Computed values

| compound | space group | case | method | remark | result | experiment |
|---|---|---|---|---|---|---|
| Mn6Fe7 | R-3m | (20-25) facet | DFT-r2SCAN | - | surface energy 2.21 J/m² | - |
| Hg2Mo2O7 | P-1 | - | DFT-r2SCAN | - | net magnetic moment 0.00 μB per atom | - |
| ScAsTe | P4/nmm | - | DFT-r2SCAN | the crystal is unstable | energy given off on taking up O2 9.49 eV per molecule | - |
| MgAl2Se2S2 | R-3m | - | diffusion Monte Carlo on cohesion (with LDA's fixed nodes, against r²SCAN) | - | correction by diffusion Monte Carlo to the cohesive energy 0.02 eV per atom | - |
| NdTh | R-3m | (01-12) facet | DFT-r2SCAN | - | surface energy 0.95 J/m² | - |
| LiYS2 | R-3m | (0001) surface | r²SCAN+rVV10 | - | ionization potential 4.98 eV | - |
| InV3O8 | P1 | - | r²SCAN+U | - | shear modulus 45 GPa; Young's modulus 123 GPa | - |
| tetradymite (Bi2Te2S) | R-3m | - | rev-vdW-DF2 | - | density 7.36 g/cm³; energy above competing phases -14 meV/atom | density 7.4 g/cm³ (tetradymite, specific gravity of mineral) |
| Sb4SiSe8 | F-43m | - | DFT-HSE06 | - | computed least direct gap 1.61 eV | - |
| KZnAs | P63/mmc | - | AFQMC on cohesion (with the RPA's size correction) | - | cohesive energy by AFQMC 2.28 eV per atom; share of the cohesive energy that comes from correlation 51.3 % | - |
| chromium jarosite (KCr3(SO4)2(OH)6) | - | - | r²SCAN+U | - | formation energy -1.76 eV per atom | - |
| CaCo2B2 | I4/mmm | double counting: fixed, bands: r2scan, kelvin: 600 | r²SCAN+DMFT at 600 K with a fixed double counting, paramagnetic | - | paramagnet's gap by DMFT 0.0 eV; mass enhancement by DMFT 1.14; electronic heat capacity coefficient γ by DMFT, per formula unit 1.7 mJ/(mol K²); paramagnet's largest lasting local moment along one axis by DMFT 0.00 μB; largest instantaneous local moment along one axis by DMFT 1.35 μB | - |